{"compound": "Sc₄O₄I₃Br", "space_group": "Cm", "method": "rVV10", "formation energy from the elements [eV/atom]": -2.88}
{"compound": "Mg2Sc2Cu", "space_group": "I4/mmm", "system": "-1.5% uniaxial strain along [100]", "method": "DFT (PBEsol)", "lowest Γ-point phonon frequency excluding acoustic modes (imaginary reported as negative) [cm^-1]": 124.8}
{"compound": "Ra2SrS3", "space_group": "Immm", "method": "DFT (PBEsol)", "lowest Γ-point phonon frequency excluding acoustic modes (imaginary reported as negative) [cm^-1]": 58.41, "average electronic part of the relative permittivity": 4.890, "polarization-averaged long-wavelength refractive index": 2.211}
{"compound": "Hf2WAg", "space_group": "P4/mmm", "method": "DFT (r2SCAN)", "room-temperature resistivity [μΩ·cm]": 21.6}
{"compound": "TiIrAs", "space_group": "P-62m", "method": "hybrid DFT (HSE06)", "density of states N(E) averaged over approximately E_F ± 0.2 eV [states/eV per atom]": 0.420}
{"compound": "Ta2V4CN2", "space_group": "C2", "system": "on the lattice of Ta2Nb4CN2", "method": "hybrid DFT (HSE06)", "calculated E_g [eV]": 0.00}
{"compound": "Mg₃BeO₄", "space_group": "Cm", "method": "DFT (r2SCAN)", "average distance d_avg from Be to the 4 nearest atoms [Å]": 1.765, "average distance d_avg from Mg to the 4 nearest atoms [Å]": 1.954}
{"compound": "RhPt", "space_group": "R3̄m", "method": "DFT (PBEsol)", "room-temperature resistivity [μΩ·cm]": 6.8}